First-principles data

HSE gives CuLaMgP2 (P3m1) a calculated smallest direct gap of 1.881 eV, a hole mass (harmonic mean over directions) of 0.357 m_e, a shear modulus (Hill average) of 47.63 GPa, a Young's modulus (Hill average) of 118.9 GPa, an elastic constant C11 of 150.0 GPa and an elastic constant C12 of 40.01 GPa. M06-SX predicts that InAgYCa (F-43m) has a calculated band gap of 0.00 eV. r²SCAN predicts that B2NP (Pmn21) (-2.25% strain applied along the [010] axis) has a lattice constant a of 2.894 Å, a lattice constant b of 4.950 Å, a lattice constant c of 4.753 Å, a density of 3.248 g/cm³, a mean distance to the nearest neighbour of 1.669 Å and a shortest distance from N to its first shell of neighbours of 1.562 Å. GGA-PBEsol predicts that ZrVCN (R-3m) has a lowest optical phonon at the zone centre (negative if imaginary) of 99.17 cm⁻¹.